First-principles data

Crystal  Space group  System  Theory  Remark  Result
Pb2ZrTiO6 (PZT 50/50)  P4mm  -  DFT-HSE06  -  formation energy -2.45 eV/atom
MoO3  Pc  temperature: 900, bands: hse06, carriers: electrons, doping: 19  AMSET without the carriers' screening of phonons (r²SCAN's bands fitted to HSE06's, with spin-orbit coupling)  -  AMSET-predicted Seebeck coefficient α at 900 K for 10¹⁹ cm⁻³ electron doping -569 μV K⁻¹; AMSET power factor at 900 K and optimal electron doping 8.6 μW/(cm K²); n-type PF_max at 900 K (AMSET, best axis) 12.2 μW/(cm K²); ratio of the maximum n-type power factor along the best axis to the worst-axis power factor at the same carrier concentration (AMSET, 900 K) 2.4; peak n-type ZT at 900 K with an assumed lattice thermal conductivity 0.57
PbFrAt3  R-3c  (11-23)-oriented surface  r²SCAN+rVV10  -  surface energy per unit area 0.21 J/m2
HgKCsGeTe4  C2/c  -  r²SCAN+rVV10  -  theoretical density 5.12 g cm⁻³; energy relative to competing phases 14 meV atom⁻¹; cohesion energy 2.70 eV/atom
cubic rubidium tantalate  -  -  G₀W₀@r²SCAN  -  G0W0 Fermi surface complexity factor for electrons 2.1; electron effective mass m* from single-shot GW along the axis of smallest mass 0.47 m₀; maximum eigenvalue of the G0W0 electron effective mass tensor 0.47 m₀; assured electron complexity factor (G0W0) 2.1; assured electron DOS mass m_de from one-shot GW 0.76 m₀
LiGe3As3  R3m  -  r²SCAN+rVV10, for the best-conducting or the mean polarisation  above a zero of ε1 at 1.36 eV that is too damped to count  lowest plasmon resonance energy (max-conductivity or avg. polarization) 17.32 eV
GdAgTi2O6  Pmc21  (100) surface  DFT-r2SCAN  -  surface energy per unit area 1.05 J/m2
Ni9Li2Si3O16  Cm  -  DFT-HSE06  -  theoretical minimum direct band gap 4.35 eV
Ni4TiH  Cmmm  -  DFT-r2SCAN  -  mean atomic volume 9.7 Å3/atom
GeBrCl2  P4/mmm  -  r²SCAN+rVV10  -  mean atomic volume 30.2 Å3/atom
CaGaB2O6H  Pna21  -  G₀W₀@r²SCAN (with r²SCAN's spin-orbit coupling added)  -  smallest direct bandgap in single-shot GW (G₀W₀) with spin–orbit effects 7.51 eV; theoretical E_g,dir − E_g (G0W0+SOC) 0.04 eV
Cr3BeN  Cmcm  -  DFT-r2SCAN  -  net magnetization 0.00 μB/atom
Al2GaCu3O6  R-3c  temperature: 300  Boltzmann equation in PET-MAD, on a structure that the potential relaxed and DFT didn't  -  MLIP-BTE fraction of phonon thermal conductivity arising from intermode tunneling at 300 K 2.17 %; MLIP-BTE ratio of four-phonon to total scattering for heat-conducting modes at T = 300 K 9.1 %; phonon MFP at 50% of cumulative κ_L at 300 K from the Boltzmann transport equation with an MLIP 141.9 nm; MLIP lattice thermal conductivity in the a direction at 300 K from the phonon BTE 21.08 W m-1 K-1; lattice thermal conductivity along the b axis at 300 K from the Boltzmann transport equation with a machine-learning potential 21.08 W m-1 K-1; c-axis lattice thermal conductivity at 300 K from the Boltzmann transport equation with a machine-learned potential 26.62 W m-1 K-1
ScAg3  I4/mmm  -  DFT-r2SCAN  -  formation energy -0.19 eV/atom
Mg2B  P-3m1  -  Meep, on r²SCAN  -  wire-grid extinction ratio (ER) at λ = 365 nm 17.0 dB; wire-grid polarizer transmittance at 365 nm 70 %
Ta7Cu6LuO22  C2  (10-1)-oriented surface  r²SCAN+U  -  surface energy per unit area 0.98 J/m2